Simulation summary

formula; case; method; remark; result
Sb-doped InGaZnO4 (R3m, 25% of In sites substituted, 3.1×10²¹ cm⁻³); crystal with Ga and Zn in separate layers, periodic array of neutral dopants, at the undoped r2SCAN lattice, no spin-orbit coupling; r²SCAN; "not checked against measurements; one dopant per cell can't show mixed charge states"; number of delocalized host-band carriers per dopant atom 0.00
monoclinic β-Ga2O3 (C2/m) with 4.17% of the Ga atoms replaced by Al (1.6×10²¹ cm⁻³); periodic array of neutral dopants, site beside 6 O, at the undoped r2SCAN lattice, site symmetry m, no spin-orbit coupling; LAK on r2SCAN geometries; "not checked against measurements; another form is close in energy, and other methods may prefer it"; number of delocalized host-band carriers per dopant atom 0.00
3C-SiC (F-43m) containing 3.0×10²¹ cm⁻³ of substitutional Ge_C (6.25% of the C sublattice); periodic array of neutral dopants, at the undoped r2SCAN lattice, no spin-orbit coupling; LAK on r2SCAN geometries; not checked against measurements; number of delocalized host-band carriers per dopant atom 0.00
SiGe (F-43m) with Pb on 3.12% of the Ge sites (7.3×10²⁰ cm⁻³); ordered alloy, periodic array of neutral dopants, at the undoped r2SCAN lattice, no spin-orbit coupling; HSE06 on r2SCAN geometries; not checked against measurements; "number of delocalized host-band carriers per dopant atom 0.00; calculated intrinsic band gap of the host material 1.091 eV; calculated Eg between filled and empty bands (doped supercell, sampled k-points) 1.034 eV"
1.0×10²¹ cm⁻³ Ga-doped SiC (polytype 4H, P63mc, C-site dopant fraction 2.08%); periodic array of neutral dopants, site beside 4 Si (hexagonal), at the undoped r2SCAN lattice, site symmetry 3m, no spin-orbit coupling; HSE06 on r2SCAN geometries; "not checked against measurements; another form is close in energy, and other methods may prefer it; one dopant per cell can't show mixed charge states"; number of delocalized host-band carriers per dopant atom 0.00
SnO2 (P42/mnm) doped on the Sn site at an atomic ratio Ge/(Ge+Sn) of 4.17% (1.1×10²¹ cm⁻³); periodic array of neutral dopants, at the undoped r2SCAN lattice, no spin-orbit coupling; LAK on r2SCAN geometries; not checked against measurements; number of delocalized host-band carriers per dopant atom 0.00
In2O3 (Ia-3) doped with lutetium to 9.5×10²⁰ cm⁻³ (3.12% of the indium sites); periodic array of neutral dopants, site beside 6 O, at the undoped r2SCAN lattice, site symmetry 2, no spin-orbit coupling; r²SCAN; "not checked against measurements; another form is close in energy, and other methods may prefer it"; number of delocalized host-band carriers per dopant atom 0.00
Sb-doped InGaZnO4 (R3m, 25% of Ga sites substituted, 3.1×10²¹ cm⁻³); crystal with Ga and Zn in separate layers, periodic array of neutral dopants, at the undoped r2SCAN lattice, no spin-orbit coupling; r²SCAN; "not checked against measurements; one dopant per cell can't show mixed charge states"; number of delocalized host-band carriers per dopant atom 0.00
heavily tin-doped 3C-SiC (F-43m) with 1.56% silicon-site substitution (7.6×10²⁰ cm⁻³); periodic array of neutral dopants, at the undoped r2SCAN lattice, no spin-orbit coupling; TASK on r2SCAN geometries; not checked against measurements; number of delocalized host-band carriers per dopant atom 0.00
Ge (Fd-3m) with N on 1.56% of the Ge sites (6.8×10²⁰ cm⁻³); periodic array of neutral dopants, at the undoped r2SCAN lattice, no spin-orbit coupling, conduction band edge taken at L; HSE06 on r2SCAN geometries; "not checked against measurements; one dopant per cell can't show mixed charge states"; number of delocalized host-band carriers per dopant atom 0.00
Y-doped InGaZnO4 (R3m, 25% of In sites substituted, 3.1×10²¹ cm⁻³); crystal with Ga and Zn in separate layers, periodic array of neutral dopants, at the undoped r2SCAN lattice, no spin-orbit coupling; LAK on r2SCAN geometries; not checked against measurements; number of delocalized host-band carriers per dopant atom 0.00
In2O3 (Ia-3) with Y on 6.25% of the In sites (1.9×10²¹ cm⁻³); periodic array of neutral dopants, site beside 6 O, at the undoped r2SCAN lattice, site symmetry 2, no spin-orbit coupling; r²SCAN; "not checked against measurements; another form is close in energy, and other methods may prefer it"; number of delocalized host-band carriers per dopant atom 0.00